Simulation summary

With r2SCAN+rVV10, we obtain for methoxo(methyl)bis(methylcyclopentadienyl)hafnium adsorbed on a full inhibitor layer of butanal (bound by butanal → C4H7O* + ½ H2; 4.0 per nm²) on pristine W(110) (slab cell with a surface area of 1.48 nm²) a smallest adsorbate–inhibitor H–H separation of 2.10 Å, a vertical distance of the precursor's Hf above the undisturbed layer's highest heavy atom of 2.9 Å and a net Bader charge of the adsorbed molecule of 0.01 e.